| crystal | symmetry | observed | method | length of lattice vector a [Å] | c lattice constant [Å] |
|---|---|---|---|---|---|
| rhombohedral graphite (C) | R-3m, no. 166 | a = 2.461, c = 10.061 Å (graphite β, rhombohedral, hexagonal axes) | rev-vdW-DF2 | 2.466 | 9.974 |